Computed values

SiO2/GaN (polar faces), Si atom (bonded to 4 O at 1.58 to 1.78 Å; 2.7 Å from the defect's centre; 2.5 Å into the amorphous SiO2 from the interface at the Ga face (0001) of GaN) at a Ga dangling bond (backed by three N) with added H (charge +2; 1.1 Å into the amorphous SiO2 from the interface at the Ga face (0001) of GaN) in a stack by PBEsol ΔSCF on HSE06 geometries (remark: atoms' shifts narrowly missed their lab check; one small model of the interface; the passivant doesn't stay bonded at the defect; a bond of the stack has broken; the defect has rebonded away from its first site; the frozen core made Si's shifts 12% too large in test molecules) => core-level Si 2p binding-energy shift (relative to the same atom without the defect) 1.79 eV, initial-state part of the Si 2p shift (relative to the same atom without the defect) 1.82 eV, final-state (screening) part of the Si 2p shift (relative to the same atom without the defect) -0.03 eV